We ran an optimally tuned hybrid (PBE-based) on cubic CdO2 in #205 and found that its short-range HFX fraction α_SR (tuned) is 24.9 % and its Wannier spread Ω of the orbital used for tuning is 0.89 Å².